DFT results

monoclinic hafnia, carbon dopant on an oxygen site, 4-coordinate O site, mean O–Hf bond length 2.20 Å, spin-only moments 0 μB (charge 0) and 1 μB (charge -1) by r²SCAN (remark: one charge is never the lowest (negative U); the spin is unsure; this method missed its lab check) -> (−/0) level relative to the valence band maximum 1.91 eV, (−/0) level's depth below the conduction band minimum 2.68 eV
α-quartz silica (space group P3$_2$21, #154), arsenic dopant on a silicon site, charge 0, spin 1/2, about C2 symmetry, nucleus: O with 2 Si at 1.61 to 1.62 Å, 4.17 Å from the atom with the most spin, mean of 2 alike by r2SCAN on HSE06 geometries (remark: this charge is never the stable one) -> electric quadrupole interaction constant eQV_zz/h of O-17 -4.75 MHz, site spin magnetisation (Voronoi-cell integration) 0.016 electrons
surface reaction Al(CH$_3$)$_3$(ads) + WCl$_6$(ads) → Al(CH$_3$)$_3$Cl(ads) + WCl$_5$(ads) on W(110) by rev-vdW-DF2 (remark: this method puts whole depositions too far uphill; a bond is so stretched that an adsorbate may be little more than its pieces) -> ΔE of reaction with adsorbates at infinite separation -4.03 eV
hydrogenated amorphous silicon carbonitride (a-SiCN:H, 39 at.% H, Si$_{36}$N$_{22}$C$_{28}$H$_{54}$ cell), one He atom, lowest-energy solute site in one amorphous cell, centred 2.82 Å from the nearest atom of the solute-free host, minimum solute–host separation r(He–H) = 2.82 Å by PBE0-D3(BJ) on r2SCAN+rVV10 geometries (remark: not checked against measurements; the glass is a bond-switching model) -> incorporation energy E$_{inc}$ (free-gas reference, negative means bound) -0.04 eV
a-In-Zn-O (cation ratio In:Zn = 1:3), Zn atom (bonded to 4 O; 3.56 Å from the defect) at interstitial H (charge -1; as H on metal; nearest metals Zn at 1.6 Å, Zn at 1.8 Å, Zn at 1.8 Å, Zn at 2.5 Å and Zn at 3.3 Å) by r²SCAN (remark: not checked against measurements; a learned potential made the glass; usually not the lowest form at this charge; without the cell's charged background, about 0.2 eV higher per unit of positive charge; with the core hole its sign may differ) -> initial-state chemical shift of the Zn 1s binding energy from its mean in the defect-free film 0.11 eV, Zn 1s binding energy shift in the initial-state approximation, relative to the same atom without the defect -0.19 eV
gaseous GeFCl, name: chlorofluorogermylene by ωB97X-D3(BJ) -> E$_{ZPE}$ 0.081 eV
silicon (Si), gallium at an interstitial site, global-minimum configuration found for each charge state by HSE06 -> V$_{rel}$ (q = +1, E$_F$ = VBM) 14.9 Å^3, charge-state +1 relaxation volume, Fermi level pinned to the conduction band edge 12.1 Å^3, change in formation energy per unit tensile biaxial strain in the (001) plane for charge state +1 with the Fermi level at the valence band maximum -115 meV/%, dE_f/dε (uniaxial stress ∥ [110], tensile ε > 0, q = +1, E$_F$ = E$_{VBM}$) -54 meV/%
vacuum-separated Hf$_{0.5}$Zr$_{0.5}$O$_2$ (001) slab containing 12 cation planes and constructed from the non-centrosymmetric orthorhombic structure (space group Pca2_1), P ∥ c, alternating Hf/Zr planes, 2 H$_2$O(ads) per face and 1 H⁺ moved (P+ face → P− face) per 26 Å² by r2SCAN+rVV10 (remark: not checked against measurements) -> mean Bader charge of the cations in cation layer 1 from the face the polarization points toward 2.68 e, mean Bader charge of the cations in cation layer 2 from the face the polarization points toward 2.67 e, mean Bader charge of the cations in cation layer 3 from the face the polarization points toward 2.67 e, mean Bader charge of the cations in cation layer 4 from the face the polarization points toward 2.67 e, mean Bader charge of the cations in cation layer 5 from the face the polarization points toward 2.67 e, mean Bader charge of the cations in cation layer 6 from the face the polarization points toward 2.67 e
amorphous In-Ga-Zn oxide (In:Ga:Zn = 2:1:2), O atom (bonded to 2 In and 2 Zn at 1.94 to 2.22 Å), defect-free, quenched sample 2 by HSE06 on r2SCAN geometries (remark: such values missed their lab check; a learned potential made the glass) -> C_Q(¹⁷O) -3.80 MHz
Gd,Ge-codoped polar orthorhombic (Pca2_1) ZrO$_2$ with Gd on 12.5% and Ge on 6.25% of the cation sites and compensating vacancies on 3.12% of the O sites, zero stress, one Zr$_{26}$Gd$_4$Ge$_2$O$_{62}$ special quasirandom structure (SQS) by PBEsol (remark: the polar phase is strongly distorted) -> mean static relative permittivity at constant strain 34.2, static dielectric tensor component ε$_{11}$ at fixed strain, with 1 along the long axis a 23.1, ε$_{22}$(0), electronic plus ionic, at fixed strain 30.4, polar-axis (c) static dielectric constant, strain-clamped 49.1
gas-phase dissociation Ir(SiH3)(CO)⁺ (rearranged) → Ir(SiH3)⁺ (rearranged) + CO by ωB97M-V//ωB97X-D3(BJ) (remark: not checked against measurements; unsure, as CCSD(T) disagrees) -> ΔE of dissociation at 0 K 1.90 eV
loss of one O atom from adsorbed HCO to the Mo(111) surface, leaving CH* and O* by rev-vdW-DF2 -> breaking C-O bond distance at the TS 1.81 Å, magnitude of the imaginary vibrational wavenumber at the saddle point, slab kept rigid 481 cm⁻¹, total net Bader charge of the adsorbed species in the TS geometry -1.47 e, ZPVE correction to the forward barrier height -0.03 eV
gas-phase reaction HN(CH3)2 + Si(NH2)(OSiH3)3 → NH3 + Si(OSiH3)3(N(CH3)2), second reactant: a molecular model of an amino group on oxide; surface modeled: silicon oxynitride by PBE0-D3(BJ)//ωB97X-D3(BJ) (remark: not checked against measurements; part of the path wasn't followed, so the barrier may be higher) -> activation enthalpy at 298 K relative to the separated reactants on the singlet surface 76.7 kJ/mol
gas-phase electron-impact dissociative ionization e + H$_2$CN → CH$_2$⁺ + N + 2e, parent molecule: methaniminyl radical by r2SCAN-D4//ωB97X-D3(BJ) (remark: not checked against measurements) -> reaction threshold energy from thermochemistry at 0 K 16.84 eV
face-centered cubic Cu(110) with one adsorbed S atom in each surface cell, surface area per cell: 108 Å² by r2SCAN + Boltzmann transport (remark: this method missed its lab check) -> diffuse scattering fraction 1 - p (0 for specular scattering) 0.418, resistivity increase due to surface scattering times film thickness, per surface, for thick films, averaged over the direction of current flow 5.50 μΩ cm nm, resistivity size-effect coefficient per surface, Δρ × t, thick-film limit, transport along [1$\bar{1}$0] 4.74 μΩ cm nm, resistivity size-effect coefficient per surface, Δρ × t, thick-film limit, transport along [001] 6.27 μΩ cm nm, diffuse-scattering cross-section of a single defect 33.5 Å², defect-induced increase in the resistivity-thickness product, scaled to a defect density of 1 nm⁻² 4.40 μΩ cm nm
orthorhombic titanium disilicide (TiSi$_2$) (space group Cmcm, #63), titanium antisite on the silicon site, Wyckoff site with 4 equivalent positions per conventional cell, point symmetry m2m, lowest such form identified by r2SCAN + dilute-defect thermodynamics (remark: not checked against measurements) -> effective defect formation energy E$_f$,eff from the local Arrhenius slope of concentration at 300 °C, stoichiometric compound 2.36 eV, Arrhenius formation energy at 300 °C in Si-rich material (0.2 at.% excess Si) 3.71 eV, Arrhenius formation energy at 300 °C in Ti-rich material (0.2 at.% excess Ti) -0.15 eV
gas-phase ligand exchange between SiCl(CH$_3$)$_3$ and BH$_3$ to form SiH(CH$_3$)$_3$ and BH$_2$Cl by ωB97X-D3(BJ) -> distance between the newly bonded Si and H atoms in the first product 1.49 Å, BO_Mayer(Si–H) of the new bond in product 1 0.94, Hirshfeld stockholder charge on the first product's silicon atom 0.36 e
elementary step Rh(CH$_2$CHCH)* + * → Rh* + CH$_2$CHCH* on Rh(111) by harmonic transition-state theory on optB88-vdW//rev-vdW-DF2 (remark: the same calculation in rev-vdW-DF2 missed its lab check on barriers) -> base-10 logarithm of the forward reaction rate constant in s⁻¹ at 200 °C 7.0, base-10 logarithm of the forward reaction rate constant in s⁻¹ at 300 °C 8.1, base-10 logarithm of the forward reaction rate constant in s⁻¹ at 400 °C 8.8, base-10 logarithm of the per-site reverse rate constant in s⁻¹ at 300 °C and unit coverages 11.6
a-Ga-Zn-O (cation ratio Ga:Zn = 5:1), Zn atom (bonded to 5 O at 1.95 to 2.18 Å), melt-quench model no. 1, without defects by r2SCAN with semicore states (remark: such values missed their lab check; a learned potential made the glass) -> ⁶⁷Zn NMR quadrupolar coupling parameter C_Q 21.5 MHz
a-Si$_3$N$_4$ with an areal density of 4.3 per nm² for NH$_2$ and 4.3 per nm² for NH, WCl5 adsorbed, 1.16 nm² surface unit cell by transition-state theory on r2SCAN+rVV10 (remark: not checked against measurements; includes a surface proton's move; one patch of a glass that a learned potential made; the slab has a lower form) -> activation energy for molecular desorption from the Arrhenius equation at 250 °C 2.19 eV, log10(ν$_{des}$ / s⁻¹) for desorption of the intact molecule at 250 °C 18.9, log10 of the rate constant for non-dissociative desorption in s⁻¹ at 150 °C -7.3, log10 of the rate constant for non-dissociative desorption in s⁻¹ at 250 °C -2.3, log10 of the rate constant for non-dissociative desorption in s⁻¹ at 350 °C 1.1, log10 of the rate constant for non-dissociative desorption in s⁻¹ at 450 °C 3.5
pristine (100) surface of TiN, (1-ethyl-1,4-cyclohexadiene)(ethylbenzene)ruthenium adsorbed on a full inhibitor layer of butanethiol (bound by BuSH → C4H9S* + ½ H2; 5.6 per nm²), 1.78 nm² surface unit cell by r2SCAN+rVV10 (remark: the reference layer relaxed to a lower form) -> interatomic distance of the closest molecule–inhibitor hydrogen–hydrogen pair 2.25 Å, h(Ru) of the precursor above the uppermost heavy atom of the unperturbed layer 4.5 Å, Bader charge of the adsorbate 0.01 e
Si2ON2 (space group Cmc21), Fe on Si's site by r2SCAN with HSE06 band edges (remark: less sure for a partly filled d or f shell; an unsure finite-size correction; the host's gap may be too narrow; this method missed its lab check) -> (2−/−) level relative to the valence band maximum 4.98 eV, (2−/−) level's depth below the conduction band minimum 1.63 eV
4H-silicon carbide, hydrogen at an interstitial site next to hydrogen at an interstitial site, global-minimum configuration found for each charge state by HSE06 (remark: the pair may not be bound; not checked against measurements) -> (0/2+) level relative to the valence band maximum 0.79 eV, pressure coefficient of the energy separation from the VBM up to the (+2/0) level -6 meV/GPa, rate of change with pressure of E$_C$ − E$_T$ for the (+2/0) level 8 meV/GPa
GaAs(110), with one OH on each top Ga and one H on each top As, etch step *Ga + *OH + HF(g) + H2O(g) → *Ga-F + H2O(g) + H2O(g) (HF turning OH into H2O, with H2O as the proton's relay), surface unit cell of 1.35 nm² by r2SCAN+rVV10 (remark: not checked against measurements; the surface is metastable, as it has a lower form) -> reaction barrier with respect to the adsorbed reactant 0.13 eV, TS energy relative to separated reactants -1.29 eV, reverse activation energy from the adsorbed products 0.37 eV